{"compound": "Pt2Pd9Cu", "space_group": "P4/mmm", "system": "neutral N interstitial, 48-atom cell", "method": "r²SCAN", "maximum change in position of a host atom [Å]": 0.111}
{"compound": "Cr2AlB2", "space_group": "Cmmm", "method": "LDA", "density of states within about 0.4 eV of the Fermi energy [states/eV per atom]": 0.573}
{"compound": "CaRhN", "space_group": "P42/mmc", "system": "Ir substituting for Rh, 1 in 8", "method": "AM05", "remark": "doubtful: it includes the strain energy of another functional's geometry", "ΔE_sub [eV]": 0.01}
{"compound": "Ir3Sc4", "space_group": "No. 166", "system": "(0001) surface plane, 7.3 Å slab", "method": "PBEsol", "work function φ [eV]": 2.82}
{"compound": "Hg2Te5Zn3", "space_group": "No. 8", "method": "SevenNet-l3i5 (machine-learned potential)", "remark": "without LO-TO splitting", "highest Γ-point phonon frequency [cm⁻¹]": 170}
{"compound": "AlCu5Zn2", "system": "slab cut parallel to the (100) plane, thickness ≈ 7 Å, indexed as {110} in the underlying tetragonal cell, In substituted for the outermost Al", "method": "GAM", "remark": "doubtful", "density of states within about 0.2 eV of the Fermi energy [states/eV per atom]": 0.355}
{"compound": "Cd4STe3", "space_group": "No. 115", "system": "S_Te[0] center (site 1 of 2), 32 atoms/cell", "method": "r²SCAN+D4", "calculated largest gap near E_F [eV]": 0.998, "calculated HOMO-LUMO gap [eV]": 0.998}
{"compound": "BaInSnH", "space_group": "P3m1", "method": "HSE06", "calculated electronic band gap [eV]": 0.88}
{"compound": "YCo2P2", "space_group": "P4/nmm", "method": "BEEF-vdW", "density of states within about 0.4 eV of the Fermi energy [states/eV per atom]": 0.525, "spin polarisation in the vicinity of the Fermi level [%]": 7.37, "largest local magnetic moment (spin contribution) [μ_B]": 0.542}
{"compound": "Al3F18GdLa2", "space_group": "No. 71", "method": "PBEsol", "D_calc [g/cc]": 3.465, "avg. NN distance r_NN [Å]": 1.870, "lattice parameter along the a axis [Å]": 5.781, "lattice parameter b [Å]": 8.184, "length of lattice vector c [Å]": 17.38, "mean interatomic distance between lanthanum and its 6 nearest neighbouring atoms [Å]": 2.306}
{"compound": "Ag16Bi3Ca4Sb", "space_group": "No. 215", "method": "OFR2", "mean atomic volume [Å3/atom]": 20.7}
{"compound": "Ba2PSbSn", "space_group": "No. 11", "system": "(010) surface plane, 6.9 Å slab", "method": "PET-OMat-S (machine-learned potential)", "E_surf [J/m2]": 0.37}
{"compound": "GeHfO8SiTi", "space_group": "No. 44", "method": "BEEF-vdW", "formation energy per atom [eV atom⁻¹]": -2.62}
{"compound": "galena (lead sulphide)", "method": "HSE06", "calculated largest gap near E_F [eV]": 0.864, "calculated HOMO-LUMO gap [eV]": 0.864, "measured": "band gap = 0.41 eV (direct)"}
{"compound": "PdNi3", "space_group": "R-3m", "method": "LDA", "remark": "doubtful: it includes the strain energy of another functional's geometry", "formation energy per atom [eV atom⁻¹]": 0.10}
{"compound": "C3Lu2N6", "space_group": "No. 155", "system": "S_N center, substitution level 1/24", "method": "HSE06", "ΔE_sub [eV]": 2.45}